At the r²SCAN level, V_O with added S near the a-Al2O3/a-InGaZn4O7 interface (0.1 angstroms inside the Al2O3 (amorphous) from interface 1) (remark: one site in one model; the glass itself may hold the carrier; the defect moves or rebonds away from this site; includes a wider rearrangement of the stack; its depth differs with its charge; the same calculation in HSE06 missed its lab check) shows a Fermi level above the amorphous InGaZn4O7 VBM at which charge states +2 and 0 have equal formation energy of 0.63 eV.
At the HSE06 level, O_i near the a-HfO2/a-InGaZn4O7 interface (1.9 Å deep in the a-HfO2 layer measured from interface 1, with bonds to 2 Hf and 1 O when charged +2, and to 4 Hf when charged -2) (remark: one site in one model; the glass itself may hold the carrier; this method missed its lab check) shows a Fermi level above the amorphous InGaZn4O7 VBM at which charge states 0 and -2 have equal formation energy of 1.76 eV, a conduction band minimum of amorphous InGaZn4O7 minus the (0/-2) charge transition level of 0.71 eV, a Fermi level above the amorphous HfO2 VBM at which charge states 0 and -2 have equal formation energy of 1.52 eV and a conduction band minimum of amorphous HfO2 minus the (0/-2) charge transition level of 4.03 eV.